formula	case	method	remark	result
bare non-crystalline Al₂O₃	C atom (bonded to 2 C and N) of intact adsorbed aniline, coverage 0.90 per nm²	r2SCAN on r2SCAN+rVV10 geometries	one small patch, and a learned potential made the glass	Bader charge of C (ground state) 0.17 e; Bader charge of C (with the core hole, counting its charge) -0.89 e; adsorbate's gain of Bader electrons with the core hole (which overstates the charge transfer) 0.11
H_fcc/Ru(0001) at θ_H = 1	C atom (in a molecule with no bond to the surface; bonded to N and 2 C; C-N 1.36 Å, C-C 1.40 to 1.41 Å) of intact adsorbed benzotriazole, coverage 0.99 per nm²	r2SCAN on r2SCAN+rVV10 geometries	a charge-transfer final state, so the main line may lie higher	Bader charge of C (with the core hole, counting its charge) -0.80 e; adsorbate's gain of Bader electrons with the core hole (which overstates the charge transfer) 0.43
clean (110) surface of copper	C atom (in C6H5CoO; bonded to H, 2 C and Co; one of 3 alike) of the adsorbed product of the step CoCp(CO)2 → Co(C5H5)(CO)* + CO*, coverage 0.93 per nm²	r2SCAN on r2SCAN+rVV10 geometries	the product may have lower forms	Bader charge of C (ground state) -0.03 e; Bader charge of C (with the core hole, counting its charge) -1.25 e; adsorbate's gain of Bader electrons with the core hole (which overstates the charge transfer) 0.75
hydroxylated m-HfO₂(001) at a bridging OH coverage of 7.6 nm⁻²	C atom (bonded to H and 2 C; one of 3 alike) of intact adsorbed HfCp(NMe2)3, coverage 0.95 per nm²	r2SCAN on r2SCAN+rVV10 geometries	partly dissociated, with a bond stretched by over 18%; at best metastable, as a reacted form is lower	Bader charge of C (ground state) -0.13 e; Bader charge of C (with the core hole, counting its charge) -1.24 e; adsorbate's gain of Bader electrons with the core hole (which overstates the charge transfer) 0.14; range of the initial-state C 1s shifts over the like atoms (highest less lowest) 0.18 eV